Computed values

V2Sm2O3S2 [I4/mmm]
functional: r2SCAN
remark: 4f moments left out
min(E_non-FM) − E_FM: -412 meV per magnetic atom

ReV2O6 [P42/mnm]
functional: r2SCAN
min(E_non-FM) − E_FM: 17 meV per magnetic atom

Fe4Ba4O11 [C2/m]
functional: r2SCAN
min(E_non-FM) − E_FM: -142 meV per magnetic atom

Mn4O7 [P-1]
functional: r²SCAN+U
min(E_non-FM) − E_FM: 12 meV per magnetic atom

Ru2LaKO6 [R32]
functional: r2SCAN
min(E_non-FM) − E_FM: 60 meV per magnetic atom

VMn2Cl6 [R-3]
functional: PBE
min(E_non-FM) − E_FM: -59 meV per magnetic atom

hexagonal MnFeP [P-62m]
functional: r2SCAN
min(E_non-FM) − E_FM: 87.8 meV per magnetic atom

CuFeO5As [C2/c]
functional: r²SCAN+rVV10
min(E_non-FM) − E_FM: -76 meV per magnetic atom

NiZnLa3SrO8 [Cm]
functional: r²SCAN+U
remark: the magnetic order is undecided
min(E_non-FM) − E_FM: 0.0 meV per magnetic atom

NiSrBaPoO6 [I-4]
functional: r²SCAN+U
min(E_non-FM) − E_FM: -58 meV per magnetic atom

V2NaBr6 [Fdd2]
functional: r²SCAN+U
min(E_non-FM) − E_FM: 9 meV per magnetic atom

FeO [P42/mmc]
functional: r²SCAN+U
min(E_non-FM) − E_FM: -75 meV per magnetic atom

β-TiCl3 [P63/mcm]
functional: r²SCAN+U+rVV10
min(E_non-FM) − E_FM: -233.4 meV per magnetic atom

PtPdTeO6 [P312]
functional: r2SCAN
min(E_non-FM) − E_FM: -51 meV per magnetic atom

TcFe2MnO6 [R3]
functional: r²SCAN+U
min(E_non-FM) − E_FM: -255 meV per magnetic atom

VOBr [R-3m]
functional: r²SCAN+rVV10
remark: the magnetic order is undecided
min(E_non-FM) − E_FM: 0.0 meV per magnetic atom

Rh3VTi2As3 [I-4m2]
functional: r2SCAN
remark: the magnetic order is undecided
min(E_non-FM) − E_FM: 1 meV per magnetic atom

Co3S4 [P-3m1]
functional: r2SCAN
min(E_non-FM) − E_FM: -163 meV per magnetic atom

Mn2CoH5Se [I4mm]
functional: r²SCAN+rVV10
min(E_non-FM) − E_FM: -165 meV per magnetic atom

Cr2AgTe3I [Ima2]
functional: r2SCAN
min(E_non-FM) − E_FM: 36 meV per magnetic atom

Cr3Al5Mn4O16 [P2]
functional: r²SCAN+U
min(E_non-FM) − E_FM: -25 meV per magnetic atom

FeNiBa2O6 [P4/mmm]
functional: r2SCAN
min(E_non-FM) − E_FM: 55 meV per magnetic atom

Co2Ba2O5 [C2/c]
functional: r²SCAN+U
min(E_non-FM) − E_FM: -268 meV per magnetic atom

CuMn3KP3 [P4/nmm]
functional: r2SCAN
min(E_non-FM) − E_FM: -353 meV per magnetic atom